Formula  System  Method  Remark  Result
bare Ge(100), with buckled dimers (p(2×2))  C atom (in CH3; bonded to 3 H, and to Ge of the surface) of reacted AlMe2Cl (split into CH3AlCl (on Ge) and CH3 (on Ge)), coverage 0.78 per nm²  r2SCAN ΔSCF on r2SCAN+rVV10 geometries  its lab check passed, but had no case like this; other products may be lower  C 1s BE (vs. E_vac of the adsorbate-free surface, one-point calibration to experiment) 288.43 eV
Si(111) covered by 1 ML H (one per top Si atom)  etch step (*Si)SiF3 + HF(g) + HF(g) → *SiH + HF(g) + SiF4(g) (HF breaking the last Si-Si back bond, with a second HF as the proton's relay; once the site has reacted with 2 HF), 1.15 nm² supercell  RPBE//r2SCAN+rVV10  r2SCAN+rVV10 missed its lab check on barriers  Ea from the adsorbed state 2.01 eV; apparent activation barrier relative to the separated reactants 1.74 eV; activation energy of the reverse reaction, measured from an intermediate 3.49 eV